Computed values

OH-terminated monoclinic HfO2(-111) (2.3 terminal and 2.3 bridging OH nm⁻²), reaction O-H* + RuO4 → O-RuO3(OH)*, lateral cell area 1.31 nm², under 10 Pa of gas; transition-state theory on optB88-vdW//r2SCAN+rVV10 (remark: r2SCAN+rVV10 missed its lab check on sticking probabilities; a lower path may exist; other bonds change too; the adsorbed and transition states count from slightly different forms of the surface; the product can fall back, so it assumes a further step that takes 1 s; the reference surface relaxed to a lower form; the surface rearranged as it relaxed); log10 of the net rate per site in s⁻¹, ignoring competing reactions (150 °C): -5.2; log10 of the net rate per site in s⁻¹, ignoring competing reactions (250 °C): -6.6; log10 of the net rate per site in s⁻¹, ignoring competing reactions (350 °C): -7.7; log10 of the net rate per site in s⁻¹, ignoring competing reactions (450 °C): -8.5
pristine TiN(100), reaction CH3O3S* → CH3O2S* + O* at a full inhibitor layer of methanesulfonic acid (bound by MeSO3H → CH3SO3* + ½ H2; 5.6 per nm²), A = 1.78 nm² per cell; r2SCAN+rVV10; S-O distance at the transition state (a bond that the reaction breaks): 2.25 Å; lower bound on the transition state's imaginary frequency: 237 cm-1; zero-point correction to the activation barrier: -0.09 eV
bare Ru(0001), reaction C6H17N2Si* → CH2* + C5H15N2Si* at a full inhibitor layer of bis(dimethylamino)dimethylsilane (bound by SiMe2(NMe2)2 → SiC6H17N2* + ½ H2; 1.9 per nm²), 1.57 nm² cell; RPBE//r2SCAN+rVV10 (remark: r2SCAN+rVV10 missed its lab check on layers' densities and losses; the products may lie far above their lowest places); reaction energy (to the adsorbed products): -0.09 eV
a-Si3N4 surface bearing 4.3 NH2 groups and 4.3 NH groups per nm², MoO2Cl2 adsorbed on a full inhibitor layer of octylphosphonic acid (bound by OctPO3H2 + NH2* → PC8H18O3* + NH3; 4.3 per nm²), less one molecule per cell,, A = 1.16 nm² per cell; optB88-vdW//r2SCAN+rVV10 (remark: not checked against measurements; one patch of a glass that a learned potential made; the reference layer relaxed to a lower form; the slab has a lower form); molecular adsorption energy (negative if bound): -0.66 eV
bare Cu(111), reaction Ru(EtCp)(dmpd) → Ru(dmpd)* + EtCp* (Ru(EtCp)(dmpd) = (2,4-dimethylpentadienyl)(ethylcyclopentadienyl)ruthenium) at a full inhibitor layer of butanethiol (bound by BuSH → C4H9S* + ½ H2; 6.1 per nm²), less one molecule per cell,, 1.48 nm² cell; rev-vdW-DF2//r2SCAN+rVV10 (remark: not checked against measurements; a surface atom is drawn up, over an unknown barrier; from a constrained structure, not a true saddle; its electronic state is in doubt); transition-state energy (relative to the separated reactants): 3.82 eV; activation barrier (from the adsorbed state): 4.36 eV; shift of the transition-state energy by the inhibitor (inhibited less uninhibited surface, each at its best site): 3.32 eV
bare molybdenum(110), reaction Ru(acac)2(CO)2 → C12H13O6Ru* + H* (by C-H scission; Ru(acac)2(CO)2 = bis(acetylacetonato)dicarbonylruthenium), A = 1.54 nm² per cell; RPBE//r2SCAN+rVV10 (remark: not checked against measurements); reaction energy (from the separated reactants to the adsorbed products, with the surface annealed): -1.94 eV
amorphous SiO2 with 4.1 OH per nm², reaction O-H* + Ir(MeCp)(chd) → O-Ir(MeCp)(chd·H)* (Ir(MeCp)(chd) = (1,3-cyclohexadiene)(methylcyclopentadienyl)iridium) at a full inhibitor layer of (dimethylamino)trimethylsilane (bound by SiMe3(NMe2) + H* → SiC3H9* + C2H7N; 2.8 per nm²), less one molecule per cell,, 1.45 nm² cell; HSE06-D3(BJ)//r2SCAN+rVV10 (remark: not checked against measurements; one patch of a glass that a learned potential made; the slab has a lower form); transition-state energy (relative to the separated reactants): 1.61 eV; activation barrier (from the adsorbed state): 2.40 eV; shift of the transition-state energy by the inhibitor (inhibited less uninhibited surface, each at its best site): 1.67 eV; reaction energy (from the separated reactants to the adsorbed products): 0.73 eV
OH-terminated amorphous Al2O3 (7.2 OH nm⁻²), reaction O-[C3H9Si]* + MoO2(acac)2 → O-MoO(acac)2(O[C3H9Si])* (MoO2(acac)2 = bis(acetylacetonato)dioxomolybdenum) at a full inhibitor layer of (dimethylamino)trimethylsilane (bound by SiMe3(NMe2) + H* → SiC3H9* + C2H7N; 2.7 per nm²), less one molecule per cell,, A = 1.11 nm² per cell; HSE06-D3(BJ)//r2SCAN+rVV10 (remark: not checked against measurements; an unconfirmed saddle; crowded by its periodic images; one patch of a glass that a learned potential made; the slab has a lower form); activation barrier (from the adsorbed state): 2.88 eV
bare W(110), reaction C4H11O3Si* + H2 → Si(nBu)(OH)3 + H* at a full inhibitor layer of butyltrihydroxysilane (bound by Si(nBu)(OH)3 → SiC4H11O3* + ½ H2; 5.4 per nm²), 1.48 nm² cell, gas at 10 Pa; transition-state theory on rev-vdW-DF2//r2SCAN+rVV10 (remark: r2SCAN+rVV10 missed its lab check on layers' densities and losses; a higher saddle may lie on the way; may be too slow, as its settled product isn't used); log10 of the net rate per site in s⁻¹, ignoring competing reactions (150 °C): -15.4; log10 of the net rate per site in s⁻¹, ignoring competing reactions (250 °C): -11.9; log10 of the net rate per site in s⁻¹, ignoring competing reactions (350 °C): -9.5; log10 of the net rate per site in s⁻¹, ignoring competing reactions (450 °C): -7.8
hydroxylated monoclinic ZrO2(-111), with 4.5 bridging OH per nm², carrying the product of O-H* + RuCpEt(CO)2 → O-RuEt(CO)2* + CpH, H2 adsorbed, A = 1.33 nm² per cell; transition-state theory on rev-vdW-DF2//r2SCAN+rVV10 (remark: not checked against measurements; the reference surface relaxed to a lower form); log10 of the rate constant of molecular desorption in s⁻¹ (150 °C): 12.7; log10 of the rate constant of molecular desorption in s⁻¹ (250 °C): 12.7; log10 of the rate constant of molecular desorption in s⁻¹ (350 °C): 12.7; log10 of the rate constant of molecular desorption in s⁻¹ (450 °C): 12.6
amorphous TiO2 with 4.1 OH per nm², carrying the product of O-H* + Mo(cht)(CO)3 → O-Mo(CO)3(cht·H)*, reaction Mo(CO)3(cht·H)* + H2 → Mo(CO)2(cht·H)(H2)* + CO, 1.46 nm² cell, gas at 10 Pa; transition-state theory on rev-vdW-DF2//r2SCAN+rVV10 (remark: not checked against measurements; a lower path may exist; one patch of a glass that a learned potential made; the ligand could probably leave far faster unaided); log10 of the net rate per site in s⁻¹, ignoring competing reactions (150 °C): -7.0; log10 of the net rate per site in s⁻¹, ignoring competing reactions (250 °C): -4.8; log10 of the net rate per site in s⁻¹, ignoring competing reactions (350 °C): -3.4; log10 of the net rate per site in s⁻¹, ignoring competing reactions (450 °C): -2.4
a-MoO3 with 4.1 OH/nm² (Mo native oxide model), reaction MoCl5 → MoCl4* + Cl* at a full inhibitor layer of (dimethylamino)trimethylsilane (bound by SiMe3(NMe2) + H* → SiC3H9* + C2H7N; 2.7 per nm²), less one molecule per cell,, lateral cell area 1.46 nm², under 10 Pa of gas; transition-state theory on HSE06-D3(BJ)//r2SCAN+rVV10 (remark: not checked against measurements; a structure isn't fully relaxed; a surface atom is drawn up, over an unknown barrier; from a constrained structure, not a true saddle; one patch of a glass that a learned potential made; with estimated vibrations); log10 of the rate constant of the reaction from the adsorbed state in s⁻¹ (400 °C): 3.8